crystal & symmetry & method & reflectance (450 nm) [%] & reflectance (550 nm) [%] & reflectance (633 nm) [%] & reflectance (650 nm) [%] \\
\hline
cubic ZnCo$_{2}$V & Fm$\bar{3}$m, no. 225 & r2SCAN meta-GGA & 67 & 60 & 57 & 57 \\
cubic SnAuCaSr & F$\bar{4}$3m, no. 216 & r2SCAN meta-GGA & 53 & 49 & 51 & 53 \\
rhombohedral Sn$_{6}$Pd$_{5}$Mg$_{4}$ & R3m, no. 160 & r2SCAN meta-GGA & 45 & 59 & 70 & 71 \\
orthorhombic PtCoVNb & Pmmm, no. 47 & r2SCAN meta-GGA & 57 & 58 & 60 & 61 \\